First-principles data

With r2SCAN meta-GGA, we obtain for SrPdAl₃ in No. 63 a nearest neighbours (Pd–Al) of 2.52 Å and a nearest neighbours (Sr–Al) of 3.20 Å.

Calculations on Ba₂CdUO₆ in No. 12 with r2SCAN meta-GGA yield a distance to the next conduction band of 0.74 eV, a hole mass of 1.4 m_e, a hole density of states mass of 3.9 m_e, an effective density of valence states at 300 K of 2e+20 per cm³ and a distance to the next valence band of 0.10 eV.

Calculations on C₇H₅KO₅S in No. 2 with r2SCAN+rVV10 yield an elastic constant (C44) of 12.1 GPa, an elastic constant (C55) of 13.7 GPa, an elastic constant (C66) of 5.2 GPa, an elastic constant (C14) of -3.6 GPa, an elastic constant (C15) of -2.4 GPa and an elastic constant (C16) of -1.1 GPa.

Calculations on C₁₂H₉AgN₄O₃ in No. 2 with r2SCAN+rVV10 yield a nearest neighbours (N–H) of 1.03 Å, a nearest neighbours (C–H) of 1.08 Å, a nearest neighbours (O–N) of 1.24 Å, a nearest neighbours (C–N) of 1.33 Å, a nearest neighbours (C–C) of 1.38 Å and a nearest neighbours (Ag–N) of 2.15 Å.

Calculations on Pd₅Al₂Si in No. 55 with r2SCAN meta-GGA yield a unscreened plasma energy of free electrons of 4.45 eV, a least unscreened plasma energy over polarisations of 3.94 eV, a lowest plasmon of 18.25 eV, a plasmonic quality −ε1/ε2 at 633 nm of 0.34, a sunlight absorbed by an opaque piece of 36 % and a daylight through a 10 nm film of 33 %.

With r2SCAN meta-GGA, we obtain for Nd₂Co₃Al₉ in No. 63 a reflectance (450 nm) of 53 %, a reflectance (550 nm) of 52 %, a reflectance (633 nm) of 51 % and a reflectance (650 nm) of 52 %.

Calculations on Gd5Lu3O12 in I212121 with r2SCAN meta-GGA yield a bulk modulus of 148 GPa.

With r2SCAN+rVV10, we obtain for Ba₂CeZnS₅ in No. 36 an electron mass (along a) of 10 m_e.

With r2SCAN meta-GGA, we obtain for Ni₂IrSb₆ in No. 162 an interband ε2 (0.5 eV) of 23, an interband ε2 (0.75 eV) of 20, an interband ε2 (1 eV) of 20, an interband ε2 (1.25 eV) of 20, an interband ε2 (1.5 eV) of 30 and an interband ε2 (2 eV) of 46.

With HSE06 hybrid DFT, we obtain for YCdInS₄ in No. 74 a calculated band gap of 2.14 eV.

Calculations on TiRhPtSn in No. 119 with r2SCAN meta-GGA yield a Curie temperature of 116 K, a mean field temperature of 128 K, a Curie Weiss temperature of 96 K and a magnon bandwidth of 278 meV.

Calculations on C3H7MnNO7 in P212121 with r2SCAN+U+rVV10 yield a quadrupole coupling size (Mn) of 9.78 MHz and a highest NQR line (Mn) of 2.81 MHz.

With r2SCAN meta-GGA, we obtain for CaRu₂GaC in No. 63 a quadrupole coupling size (Ru) of 47.0 MHz, a highest NQR line (Ru) of 13.3 MHz, a field gradient Vzz (Ga) of 6.70 ×10²¹ V/m², a field gradient's asymmetry (Ga) of 0.12, a quadrupole coupling size (Ga) of 27.7 MHz and a highest NQR line (Ga) of 13.9 MHz.

With HSE06 hybrid DFT, we obtain for Na₂HfSe₂S in No. 12 a calculated band gap of 2.48 eV.

With r2SCAN meta-GGA, we obtain for EuIrTlH₆ in No. 216 a volume of 12.9 Å³/atom.

Calculations on La8P4S3 in C2/m with r2SCAN+rVV10 yield a bulk modulus of 73 GPa.